{"compound": "antiperovskite Mg3NBi", "system": "15 GPa", "method": "r²SCAN", "lowest Γ-point phonon frequency excluding acoustic modes (imaginary reported as negative) [1/cm]": 179.9, "average lattice thermal conductivity at room temperature [W m⁻¹ K⁻¹]": 12.77, "mean κ_lat of the monoisotopic crystal at room temperature [W m⁻¹ K⁻¹]": 13.26}
{"compound": "Sc6Bi3TeSe2", "space_group": "No. 12", "method": "PBEsol", "lowest Γ-point phonon frequency excluding acoustic modes (imaginary reported as negative) [1/cm]": 50.49}